non-crystalline In–Ga–Zn oxide with [In]:[Ga]:[Zn] = 2:1:3, O atom (neighbours Ga at 1.86 Å (which has 4 O), In at 2.16 Å (5 O), In at 2.23 Å (6 O), In at 2.33 Å (6 O); 2.77 Å from the defect) at an O vacancy (charge +1; the missing O was bonded to 2 In, 1 Ga and 1 Zn; nearest metals Ga at 1.8 Å, In at 2.3 Å, In at 2.4 Å, Zn at 2.5 Å and Ga at 3.2 Å); LAK on r2SCAN geometries (remark: not checked against measurements; a learned potential made the glass; it may ionize in a larger cell; this form is never the stable one in HSE06); ¹⁷O isotropic hyperfine coupling constant -54.3 MHz; principal value of A(¹⁷O) with the smallest magnitude -47.0 MHz; principal ¹⁷O hyperfine coupling constant of intermediate magnitude -47.5 MHz; principal ¹⁷O HFCC (largest in magnitude) -68.4 MHz
aqueous cleavage of the Al-O bond of [C2H8AlO8]⁺ (SMILES O=C1[O][Al+:1](<-[OH2])(<-[OH2])(<-[OH2])(<-[OH2:2])[O]C1=O, between its mapped atoms) by water, 3 further explicit waters, in pure water, water exchange; ωB97M-V/SMD//B3LYP-D4 (remark: this method missed its lab check); ΔGRC relative to isolated reactants (T = 25 °C) -16.8 kJ/mol; ΔG(separated reactants → TS) at 25 °C for Al–O rupture 21.0 kJ/mol; Gibbs free energy of the product complex relative to the separated reactants at 25 °C -20.8 kJ/mol
amorphous form of In2O3, In atom (with a share of the trapped electrons; neighbours O at 2.16, 2.17, 2.26 and 2.28 Å; nearest metal In at 2.93 Å; 3.53 Å from the defect) at interstitial H (charge -1; as a hydroxyl; nearest metals In at 2.6 Å, In at 2.7 Å, In at 3.0 Å, In at 3.2 Å and In at 3.2 Å); r²SCAN (remark: not checked against measurements; a learned potential made the glass; it may ionize in a larger cell; metals trap two of the electrons, and in HSE06 such forms are almost never as stable as charge +1; includes a lasting rearrangement of the glass; without the cell's charged background, about 0.2 eV higher per unit of positive charge; with the core hole its sign may differ); initial-state In 1s core-level shift (CLS) from the mean In binding energy in the defect-free film 0.51 eV; In 1s binding energy shift in the initial-state approximation, relative to the same atom without the defect 0.31 eV
Hf2 Si1 (I4/mcm, no. 140), O at an interstitial site; LAK + defect scattering theory (remark: not checked against measurements); average residual resistivity per at.% over crystal directions, dilute limit 38.0 μΩ cm per at.%
bare TiN(100), MoO2Br2 adsorbed, 1.16 nm² cell; r2SCAN+rVV10 (remark: not checked against measurements); molecular E_ads, negative for exothermic adsorption -4.87 eV
gas-phase reaction ZnCl2(PMe3) → ZnCl2 + PMe3; a collision-limit estimate on ωB97M(2)//PBE0-D3(BJ) (remark: not checked against measurements); upper limit of log10 k∞ (k∞ in s⁻¹) at 200 °C 5.6; upper limit of log10 k∞ (k∞ in s⁻¹) at 300 °C 7.5; upper limit of log10 k∞ (k∞ in s⁻¹) at 400 °C 8.8
Ni1 Si2 (Fm-3m, no. 225), F at an interstitial site, in the lowest form on its migration path; r²SCAN (remark: not checked against measurements); relaxation volume ΔV_rel 5.4 Å^3
EtSH adsorbed on amorphous Al2O3 with 7.2 F per nm², coverage 0.90 per nm², intact; HSE06-D3//r2SCAN+rVV10 (remark: not checked against measurements; one small patch, and a learned potential made the glass; the surface is metastable, as it has a lower form; a bond of the surface opens); Ead (negative values indicate attraction to the surface) -1.32 eV
ZB GaAs, S at the As position, charge +1, no free-carrier scattering; HSE06 (partly with r2SCAN force constants) + T-matrix and Boltzmann transport (remark: the same calculation in r2SCAN missed its lab check on dopants that give free carriers; the defect's scattering is probably a little low); lattice thermal conductivity κL (300 K, 1e17 defects/cm³) 46.2 W/m·K; phonon heat conductivity for 1 × 10¹⁸ defects per cubic centimetre at 300 K 46.1 W/m·K; kL (300 K, defect conc. 1e19 cm⁻³) 45.3 W/m·K; κ_latt(300 K) at a defect concentration of 1×10²⁰ cm⁻³ 39.1 W/m·K; lattice part of the thermal conductivity at 300 K with 1 × 10²¹ defects per cm³ 22.1 W/m·K
gas-phase reaction Zr(NMe2)3(acac) → Zr(NMe2)2(acac) + NMe2, acac: acetylacetonato; a collision-limit estimate on PBE0-D3(BJ) (remark: not checked against measurements); upper limit of log10 k∞ (k∞ in s⁻¹) at 200 °C -10.4; upper limit of log10 k∞ (k∞ in s⁻¹) at 300 °C -5.0; upper limit of log10 k∞ (k∞ in s⁻¹) at 400 °C -1.3
Si(100)-(2×1):H surface (one H per dimer atom) after substitution of F for H at 3.4 sites/nm², recoil ejection of SiF from the surface, kick along the outward normal to the group SiF as a whole, which has 3 Si-Si bonds to the surface and whose Si lies 1.51 Å below the highest atom, 1.18 nm² cell at 0 K, one trajectory after a recoil of 8.689 eV; r2SCAN molecular dynamics; kinetic energy of the SiF centre-of-mass motion normal to the surface after 101.8 fs 1.01 eV; kinetic energy of the SiF centre-of-mass motion normal to the surface after 128.8 fs 0.71 eV; kinetic energy of the SiF centre-of-mass motion normal to the surface after 160.3 fs 0.54 eV
Al (Fm-3m), In on Al's site; r2SCAN + defect scattering theory; specific residual resistivity (dilute limit) 0.303 μΩ cm per at.%
amorphous TiO2, one H2 molecule; r2SCAN on r2SCAN+rVV10 geometries (remark: not checked against measurements; a learned potential made the glass; for the intact gas, which may also react with the glass; in some cells a lower path may be missing); energy barrier for permeation from the gas phase to the highest saddle point on the most favourable path through the glass, median across 5 simulation cells 1.57 eV; median Ea for diffusion (highest transition state on the easiest route through the glass vs. the most stable site, n = 5 cells) 1.30 eV
(2×1)-reconstructed Si0.5Ge0.5(100) with each dimer atom capped by one H, reaction Si-H* + BuSH → Si-SBu* + H2 (BuSH = butanethiol), 1.22 nm² cell, gas at 10 Pa; transition-state theory on ωB97M-V//r2SCAN+rVV10 (remark: r2SCAN+rVV10 missed its lab check on sticking probabilities; one random arrangement of the alloy); activation energy for reaction out of the adsorbed state from the Arrhenius equation at 250 °C 1.88 eV; log10 k_fwd (k_fwd in s⁻¹, adsorbed reactant) at 250 °C -6.3; log10 of the reverse rate constant in s⁻¹ at 250 °C -12.2; log10 of the reactive uptake coefficient at 250 °C -19.2
Mo_Al at the Σ3 (112)[1-10] STGB in CsCl-type RhAl, one solute atom per 0.87 nm²; RPBE (remark: not checked against measurements); segregation energy at the most stable site, relative to a substitutional site in bulk RhAl (negative = favorable segregation) -0.59 eV
hexagonal La2O3 (P-3m1), vacancy of O, on the O site with 4 La neighbours at a mean 2.39 Å, net spin 1 μB at charge -1 and 2 μB at charge -2, in a metastable form at charge -1; r²SCAN (remark: one charge is never the lowest (negative U); the spin is unsure; such energies were too low in their lab check); optical ionization energy (vertical) for electron detrapping from charge -2 0.99 eV
chlorinated m-HfO2(-111) with 2.3 terminal and 6.9 bridging Cl per nm², etch step *HfCl2 + *O + HF(g) + HF(g) → *HfCl2-F + *O-H + HF(g) (HF splitting its H-F bond over HfCl2 and O, with a second HF as the proton's relay), at a site where one Hf atom starts bonded to O at 1.98, O at 2.03, O at 2.06, O at 2.17, O at 2.31, Cl at 2.42, Cl at 2.73 Å, 1.31 nm² cell; RPBE//r2SCAN+rVV10 (remark: not checked against measurements; a higher saddle may lie on the way; includes the strain of a crowded layer); activation energy from the adsorbed state 2.17 eV; ETS relative to the separated reactants 1.93 eV; reverse activation energy from the adsorbed products 0.73 eV
perovskite BaTiO3 with 2 Al for Ti and 1 O vacancy in 8 formula units, lowest arrangement found, stress-free, space group P4mm; GGA-PBEsol (remark: not checked against measurements); wavenumber of the lowest-lying optic mode at the Brillouin-zone centre (39-atom cell, no LO–TO splitting) 88 cm-1; max. optical phonon freq. at Γ (39-atom cell, no NAC) 848 cm-1
OH-terminated a-MoO3 (4.1 OH/nm²) as a model for molybdenum native oxide, reaction O-H* + Ru(C6H6)(chd) → O-Ru(C6H6)(chd·H)* (Ru(C6H6)(chd) = (benzene)(1,3-cyclohexadiene)ruthenium), 1.46 nm² cell, gas at 10 Pa; transition-state theory on HSE06-D3(BJ)//r2SCAN+rVV10 (remark: r2SCAN+rVV10 missed its lab check on sticking probabilities; a lower path may exist; from a constrained structure, not a true saddle; its electronic state is in doubt; one patch of a glass that a learned potential made; the product can fall back, so it assumes a further step that takes 1 s; with estimated vibrations); log10 of the net rate per site in s⁻¹ at 150 °C, ignoring competing reactions -4.5; log10 of the net rate per site in s⁻¹ at 250 °C, ignoring competing reactions -1.5; log10 of the net rate per site in s⁻¹ at 350 °C, ignoring competing reactions -2.2; log10 of the net rate per site in s⁻¹ at 450 °C, ignoring competing reactions -3.9
N(CH3)2 transfer from Al(N(CH3)2)3F* to the Al-terminated Al3Ti(110) surface to give Al(N(CH3)2)2F* and N(CH3)2*; optB88-vdW//rev-vdW-DF2 (remark: the same calculation in rev-vdW-DF2 missed its lab check); activation barrier relative to the adsorbed reactant 0.51 eV
Ca and Ta co-doped wurtzite GaN (25% and 12.5% of cation sites, respectively), stress-free, one quasi-random Ga30Ca12Ta6N48 cell; r2SCAN+rVV10 (remark: not checked against measurements; functionals disagree widely); electromechanical coupling factor kt² 0.4 %
α-GaN, defect pair of H at an interstitial site and a Ga-site vacancy, charge +1, spin 3/2, about Cs symmetry, nucleus: N with 3 Ga at 1.94 to 1.95 Å, with the most spin, mean of 3 alike; r2SCAN on HSE06 geometries (remark: a state with opposed spins is lower; the ground state is unsure); ¹⁴N NQCC 4.18 MHz; atomic spin population (Voronoi partitioning) 0.821 electrons
amorphous InGaZnO4 of low density (5.53 g/cm³), O atom (bonded to 1 Ga and 2 Zn; 3.81 Å from the defect) at an O vacancy (charge 0; the missing O was bonded to 1 In, 2 Ga and 1 Zn; nearest metals Zn at 1.5 Å, Ga at 1.7 Å, Ga at 2.3 Å, In at 2.4 Å and Ga at 3.7 Å); r²SCAN (remark: such values missed their lab check; a learned potential made the glass; the sign means little, as η is near 1); ¹⁷O quadrupolar coupling constant C_Q -3.77 MHz; electric field gradient asymmetry parameter 0.97
interstitial O in amorphous In-Ga oxide (In:Ga = 1:2), at a site where it rests at charge 0 as a peroxide ion, with O bonded to Ga at 2.00 Å, In at 2.27 Å, and O bonded to Ga at 1.91 Å, Ga at 2.02 Å; DD-PBE0 (remark: a learned potential made the glass; not checked against measurements, and a related check on crystals missed; a single hole may be bound too weakly; one site in one model); correlation energy U including structural relaxation -0.12 eV